| crystal | symmetry | system | method | remark | result |
|---|---|---|---|---|---|
| ordered Cd0.6Zn0.4Se0.2Te0.8 | Imm2, No. 44 | - | DFT-r2SCAN | - | computed band gap 1.16 eV |
| ordered AgGaS1.5Te0.5 | C2, No. 5 | Ge substitutional on Ga (GeGa), 1 out of 8 | DFT-r2SCAN | - | lattice constant a 12.23 Å; lattice constant b 5.824 Å; lattice constant c 6.034 Å; mean distance from the doped site to its 4 nearest neighbours 2.486 Å; change in volume per atom 1.076 % |
| CaScSe2 | P4/nmm, No. 129 | neutral Se vacancy (VSe) (next to 5 Ca and 1 Sc), 32-atom simulation cell, with respect to the elemental phases | r2SCAN+SOC | doubtful: it includes the strain energy of another functional's geometry | defect formation energy 4.72 eV |
| Mg4Pd6SnPb | C2/m, No. 12 | - | DFT-r2SCAN | - | mean distance from Sn to its 8 nearest neighbours 2.763 Å; mean distance from Pb to its 8 nearest neighbours 2.844 Å |
| ordered Cd0.5Zn0.5S0.625Te0.375 | P3m1, No. 156 | neutral Zn vacancy (VZn) (next to 3 S and 1 Te), supercell of 48 atoms | WC | doubtful: the moment doesn't fit the electron count, so bands are partly filled on this k-mesh | computed widest gap near the Fermi level 0.358 eV; computed gap between filled and empty levels 0.000 eV |
| La8AuZn2 | C2/m, No. 12 | - | PET-OMAD-S (machine-learned potential) | - | lowest optical phonon at the zone centre (negative if imaginary) -27.54 cm⁻¹ |
| silver tetrabromomercurate | I-42m, No. 121 | neutral Ar interstitial defect (Ar_i), supercell of 35 atoms | DFT-r2SCAN | - | largest shift of a host atom 1.594 Å |
| IrO2 | Pa-3 | - | r2SCAN+SOC | - | density of states within about 0.4 eV of the Fermi level 0.584 states/eV per atom |
| Hf2MoPd | Fm-3m, No. 225 | neutral Pd vacancy (VPd), supercell of 32 atoms | vdW-DF2 | - | density of states within about 0.4 eV of the Fermi level 0.621 states/eV per atom |
| scandium(III) selenide (010) surface | P21/m, No. 11 | film 7.6 angstroms in thickness | DFT-PBEsol | - | ionization energy 5.93 eV |
| Ga5AlSb6 | Pmm2, No. 25 | In substitutional on Ga (InGa) (site 2 of 3), 1 out of 10 | DFT-r2SCAN | - | lattice constant a 4.371 Å; lattice constant b 13.11 Å; lattice constant c 6.163 Å; mean distance from the doped site to its 4 nearest neighbours 2.793 Å; change in volume per atom 1.741 % |
| RhAu3Cu4 (100) surface | C2/m, No. 12 | film 8.0 angstroms in thickness | DFT-HSE06 | doubtful | density of states within about 0.2 eV of the Fermi level 0.282 states/eV per atom |